Q: What does HSE06 give for B2 PdMn in Pm3̄m (remark: not the ground state)?
A: The density of states within about 0.2 eV of the Fermi energy is 0.391 states/eV per atom, the spin polarisation near the Fermi level is -27.88 % and the largest local spin magnetic moment μ_spin is 4.497 Bohr magnetons.
In the lab, PdMn (P4/mmm) shows an ordered moment of 4.4 μB (for Mn, neutron diffraction).

Task: estimate the r²SCAN result for Ga₂Zn₂Al₂Sr in R3̄m.
Answer: cell volume per atom 19.7 Å³/atom

Q: What does PBEsol give for CsRbCdZnF6 in F-43m?
A: The E_form is -2.49 eV/atom.

Q: What does HSE06 give for B₃AlAsSb₃ in R3m (with the lattice vectors of B₃AlPSb₃)?
A: The theoretical band gap is 0.00 eV.